DFT results

amorphous InGaZnO4 of low density (5.53 g/cm³), Zn atom (bonded to 4 O; 3.54 Å from the defect) at interstitial H (charge +1; as a hydroxyl; nearest metals Zn at 2.6 Å, In at 2.7 Å, In at 2.8 Å, Ga at 3.2 Å and Ga at 3.2 Å)
functional: HSE06 on r2SCAN geometries
remark: such values missed their lab check; a learned potential made the glass; includes a lasting rearrangement of the glass
quadrupole coupling C_Q of ⁶⁷Zn: 21.6 MHz